Simulation summary

Within r2SCAN, Ti3Mo2Ge3C8 (P3m1) is found to have a cell volume per atom of 13 Å³ per atom.